(110)-cut slab of B1-GaN (Fm-3m) with 10 cationic layers and vacuum on both sides, 2×2 supercell, 3 H2O adsorbed on each surface per 50 Å² cell | r²SCAN on r²SCAN+rVV10 geometries (remark: not checked against measurements) | energy of the bulk phase the film was cut from, relative to bulk wurtzite (P63mc) 929.5 meV per cation